Computed values

Co2BiSbO6 [R-3] by DFT (PBEsol) → energy of formation -1.10 eV/atom